Computed values

When a N interstitial in Al2C3Ti5 [R-3m] is calculated with DFT-r2SCAN, the binding energy of one added N atom is 1.49 eV, the volume that one added N atom takes up is 1.0 Å³ and the change of the cell's net moment with one N atom added is 0.00 μB.
When interstitial N in Y4C7 [P21/c] is calculated with DFT-r2SCAN (remark: may include the filling of a band), the binding energy of one added N atom is 1.09 eV.
When a N interstitial in HfNbO4 [I4_1md] is calculated with DFT-r2SCAN, the binding energy of one added N atom is -0.57 eV, the volume that one added N atom takes up is -10.8 Å³ and the change of the cell's net moment with one N atom added is 1 μB.
When interstitial N in TiPt6Ga [P4/mmm] is calculated with DFT-r2SCAN, the binding energy of one added N atom is -2.26 eV, the volume that one added N atom takes up is 10.5 Å³ and the change of the cell's net moment with one N atom added is 0.00 μB.
When interstitial N in HfTiN2 [R-3m] is calculated with DFT-r2SCAN, the binding energy of one added N atom is -3.59 eV, the volume that one added N atom takes up is 12.7 Å³ and the change of the cell's net moment with one N atom added is 0.00 μB.
We ran r²SCAN+rVV10 on a N interstitial in CdSeTe4Zn4 [Imm2] and found that its binding energy of one added N atom is -3.23 eV, its volume that one added N atom takes up is 8.1 Å³ and its change of the cell's net moment with one N atom added is 1 μB.
When a N interstitial in Pd6SbSn [P4/mmm] is calculated with DFT-PBEsol, the binding energy of one added N atom is -3.01 eV, the volume that one added N atom takes up is 13.1 Å³ and the change of the cell's net moment with one N atom added is 0.00 μB.
When a N self-interstitial in HfNTa [P4/nmm] is calculated with DFT-r2SCAN, the binding energy of one added N atom is 2.05 eV, the volume that one added N atom takes up is 3.7 Å³ and the change of the cell's net moment with one N atom added is 0.00 μB.
When a N interstitial in ordered Cd0.875Zn0.125Te [F-43m] is calculated with r²SCAN+rVV10, the binding energy of one added N atom is -3.32 eV, the volume that one added N atom takes up is 9.4 Å³ and the change of the cell's net moment with one N atom added is 1 μB.
When a N self-interstitial in GeN2Ti4 [Cmcm] is calculated with DFT-r2SCAN, the binding energy of one added N atom is -0.04 eV, the volume that one added N atom takes up is 9.5 Å³ and the change of the cell's net moment with one N atom added is 0.00 μB.
We ran DFT-r2SCAN on a N interstitial in Co5Fe6Mn [Cmmm] and found that its binding energy of one added N atom is -0.29 eV, its volume that one added N atom takes up is 5.1 Å³ and its change of the cell's net moment with one N atom added is -1.25 μB.
We ran DFT-r2SCAN on a N interstitial in In6Li2Na [Immm] and found that its binding energy of one added N atom is -0.39 eV, its volume that one added N atom takes up is 5.0 Å³ and its change of the cell's net moment with one N atom added is 0.00 μB.
When a N interstitial in Cu3Si (tricopper silicide) [P6_3/mmc] is calculated with DFT-r2SCAN, the binding energy of one added N atom is -1.84 eV, the volume that one added N atom takes up is 11.9 Å³ and the change of the cell's net moment with one N atom added is 0.00 μB.
We ran DFT-r2SCAN on a N interstitial in GeMn3Sn2 [P6/mmm] and found that its binding energy of one added N atom is -1.24 eV, its volume that one added N atom takes up is 12.3 Å³ and its change of the cell's net moment with one N atom added is 0.58 μB.
We ran DFT-r2SCAN on a N interstitial in monoclinic wolframite scandium orthoniobate and found that its binding energy of one added N atom is -4.38 eV, its volume that one added N atom takes up is 9.5 Å³ and its change of the cell's net moment with one N atom added is 1 μB.
When a N interstitial in Hf5Sc [P-62m] is calculated with DFT-r2SCAN, the binding energy of one added N atom is 4.02 eV, the volume that one added N atom takes up is 3.8 Å³ and the change of the cell's net moment with one N atom added is 0.00 μB.
We ran DFT-r2SCAN on a N interstitial in NbO4Si [I4_1/amd] (remark: may include the filling of a band, with the framework broken) and found that its binding energy of one added N atom is -1.82 eV.
When a N interstitial in m-Al13Co4 [C2/m] is calculated with DFT-r2SCAN, the binding energy of one added N atom is 0.51 eV, the volume that one added N atom takes up is 4.0 Å³ and the change of the cell's net moment with one N atom added is 0.00 μB.
We ran DFT-r2SCAN on a N self-interstitial in NTi6 [P-31m] and found that its binding energy of one added N atom is 4.28 eV, its volume that one added N atom takes up is 2.9 Å³ and its change of the cell's net moment with one N atom added is 0.00 μB.
We ran DFT-r2SCAN on a N self-interstitial in N4TaTi4 [I4/m] and found that its binding energy of one added N atom is 2.64 eV, its volume that one added N atom takes up is 1.9 Å³ and its change of the cell's net moment with one N atom added is 0.00 μB.
We ran DFT-r2SCAN on a N interstitial in Ge4O9Sr [P321] (remark: with one O atom pushed out of its site, with the framework broken) and found that its binding energy of one added N atom is -3.21 eV.
We ran r²SCAN+rVV10 on a N interstitial in Cd2Hg2Te5Zn [I-4m2] and found that its binding energy of one added N atom is -3.15 eV, its volume that one added N atom takes up is 4.4 Å³ and its change of the cell's net moment with one N atom added is 1 μB.
When a N interstitial in Ca4CuPd3 [Pmm2] is calculated with DFT-r2SCAN (remark: sensitive to the k-mesh), the binding energy of one added N atom is 0.53 eV.
When a N interstitial in C3Nb2V2 [C2/m] is calculated with DFT-r2SCAN, the binding energy of one added N atom is 0.71 eV, the volume that one added N atom takes up is 2.6 Å³ and the change of the cell's net moment with one N atom added is 0.00 μB.